We ran r2SCAN meta-GGA on hexagonal LiCs<sub>3</sub>O (space group P6<sub>3</sub>/mcm) and found that its density is 2.33 g/cm³, its energy above competing phases is 131 meV/atom, its cohesive energy is 2.12 eV/atom and its states at Fermi level is 0.52 per eV per atom.